Computed values

DD-r²SCANH with spin-orbit coupling run on LaAgZnAs₂ in P3m1 finished: lowest direct band-to-band transition energy minus band gap in DD-r2SCANH = 0.00 eV
Boltzmann equation in r²SCAN+rVV10 run on CuIn₂AsTe₂ in I-4m2 finished: anisotropy factor κ_lat(max)/κ_lat(min) at T = 300 K from the BTE with the r2SCAN meta-GGA = 1.50, r2SCAN BTE phonon thermal conductivity κ_ph in the direction of poorest heat conduction at 300 K = 6.48 W/m·K, average frequency-normalised phonon broadening at 300 K from r2SCAN including dispersion interactions = 1.4 %, average κ_L at 300 K (BTE, r2SCAN) = 8.65 W/m·K
TASK run on GeO₂ in I-43m finished: calculated offset of the lowest direct gap above the band gap from the TASK meta-GGA = 0.05 eV
hybrid DFT (HSE06) run on SrZn₂As₂ in P-3m1 finished: calculated minimum vertical gap between the valence and conduction bands = 1.15 eV, calculated band-gap energy (incl. SOC) = 1.04 eV
r²SCAN, from the optical spectrum run on Pd₃Te₂Se₆ in R-3 finished: plasma frequency of the conduction electrons = 3.02 eV
DFT (r2SCAN) run on Heusler Au₂ZrIn in Fm-3m finished: bulk modulus B_0 = 138 GPa
r²SCAN+rVV10 run on Ra₂MgO₃ in Immm finished: V/N = 19 Å3/atom
DFT (r2SCAN) run on (10-1)-oriented Mo₃N₂ surface in C2/m finished: work function φ = 4.2 eV
linear response in r²SCAN run on V₂AlC MAX phase finished: electron-phonon coupling constant = 0.36
strained cells' stresses (r²SCAN) run on MgBeSi2As4 in I-4, temperature: 900, bands: hse06, carriers: holes, doping: 19 finished: longitudinal (P-wave) modulus fed into AMSET = 132 GPa
r²SCAN+rVV10 run on (0001)-oriented TlSc(SO₄)₂ surface in P-3m1 (remark: may be polar) finished: γ_surf = 1.0 J/m2
a fit to the RPA's screening (on r²SCAN's bands) run on scheelite-type ZrGeO₄ finished: screening wavenumber = 1.50 Å⁻¹